r²SCAN gives the Al-terminated θ-CuAl2(110) / C54 TiSi2(001) junction (listed from the bottom up, strained by up to 1.4%, each crystal's close-packed rows turned from the last one's by 1°, with a the shortest axis and c the longest) (remark: an idealized interface; a lower structure may exist) a net areal charge density σ_Bader of the lower CuAl2 of 0.7 e/nm² and a net areal Bader charge of the upper TiSi2 layer of -0.7 e/nm².